Simulation summary

GFN1-xTB (tight binding) run on Pb5SSe3Te in I4mm, -1.5% uniaxial strain along [001] (remark: without LO-TO splitting) finished: highest optical phonon frequency at Γ = 268 cm-1